DFT results

Task: estimate the harmonic transition-state theory on r2SCAN+rVV10//rev-vdW-DF2 result for the decomposition of adsorbed Rh(cyclo[C(CHCH3)CHCHCHCH])(1,3-cyclohexadiene) to adsorbed Rh(1,3-cyclohexadiene) and adsorbed cyclo[C(CHCH3)CHCHCHCH] on the (211) surface of rhodium (chd: 1,3-cyclohexadiene) (remark: the same calculation in rev-vdW-DF2 missed its lab check on barriers; an adsorbate's ring lies on the surface, and has nearly left its metal; the slab's lower magnetic state isn't used).
Answer: log10(kf/s⁻¹) at 200 °C 9.4, log10(kf/s⁻¹) at 300 °C 9.9 and log10(kf/s⁻¹) at 400 °C 10.3

Task: estimate the harmonic transition-state theory on rev-vdW-DF2 result for the reaction SiH2I2* → SiH2I* + I* on Si-terminated NbSi2(10-12) precovered with 3.9 N(CH3)2 per nm² (1.53 nm² cell) (remark: this method missed its lab check on clean surfaces' barriers; an adsorbed state may be short-lived; it may split as it lands; the layer rearranges into a higher form than its reference, and a lower one may exist; only an estimate, as no saddle converged).
Answer: log10(kf/s⁻¹) at 200 °C 4.6, log10(kf/s⁻¹) at 300 °C 6.0 and log10(kf/s⁻¹) at 400 °C 6.9

Q: What does harmonic transition-state theory on rev-vdW-DF2 give for the reaction cyclo[CH(SiH)CHCHCHCH]* → (Cp)* + SiH* on Mo/Si-terminated tetragonal MoSi2(110) (remark: this method missed its lab check on barriers)?
A: The log10(kf/s⁻¹) at 200 °C is 6.0, the log10(kf/s⁻¹) at 300 °C is 7.4, the log10(kf/s⁻¹) at 400 °C is 8.4 and the log10 of the reverse rate constant in s⁻¹ at 300 °C, per site at unit coverages is 7.6.

Q: What does harmonic transition-state theory on RPBE//rev-vdW-DF2 give for the reaction Hf(N(CH3)2)(NH2)(Cp)* → Hf(N(CH3)2)(Cp)* + NH2* on Hf/N-terminated HfN(100)?
A: The log10(kf/s⁻¹) at 200 °C is 3.4, the log10(kf/s⁻¹) at 300 °C is 5.1, the log10(kf/s⁻¹) at 400 °C is 6.4 and the log10 of the reverse rate constant in s⁻¹ at 300 °C, per site at unit coverages is 9.2.